Within rev-vdW-DF2, an antiparallel bilayer of CdCl2 on GaSe in AbbA AcB stacking (sites lettered from the bottom, anions in capitals, strained to a common lattice) (remark: not checked against measurements; sensitive to the choice of valence shells) is found to have a ΔE_stack w.r.t. AbbA BaC of 58.45 meV per unit cell and a spacing of the atomic planes bounding the van der Waals gap of 3.743 Å.